Calculated properties

r²SCAN+D3(BJ) gives NbMoS₄ in P-3m1 (+1.6% biaxial strain in the (0001) plane, other dimensions held) an average nearest-neighbor distance of 2.448 Å, a shortest S nearest-neighbour distance of 2.432 Å and a maximum distance from S to its first-shell neighbors of 2.466 Å.

DFT (PBE) predicts that La₄PbSb₂ in I-42d (+2.4% biaxial strain in the (001) plane, other dimensions held) has an average nearest-neighbor distance of 3.268 Å, a shortest La nearest-neighbour distance of 3.255 Å and a maximum distance from La to its first-shell neighbors of 3.899 Å.